Formula & Space group & Case & Functional & Theoretical band gap [eV] \\
\hline
Au$_{3}$Ge & Pm$\bar{3}$m, no. 221 & - & HSE06 & 0.00 \\
Pd12In3Sn & P4/mmm & - & HSE06 & 0.00 \\
Ag2Li2TiS4 & I-42m & +1% uniaxial strain along [001] & PBE0 & 3.68 \\
HfRe$_{2}$S$_{3}$Se$_{2}$Te & Cm, no. 8 & -2.4% biaxial strain in the (001) plane & optB88-vdW & 0.44 \\